Computed values

low-density amorphous structure of InGaZnO<sub>4</sub> at 4.75 grams per cubic centimetre, O atom (bonded to 2 In and 1 Ga; 2.63 Å from the defect) at an O vacancy (charge +2; the missing O was bonded to 2 In and 1 Ga; nearest metals Ga at 1.7 Å, In at 2.5 Å, In at 2.7 Å, Zn at 3.1 Å and In at 3.4 Å) / DFT-r2SCAN (remark: such values missed their lab check; a learned potential made the glass) / ¹⁷O C_Q: 5.26 MHz / EFG asymmetry parameter η: 0.34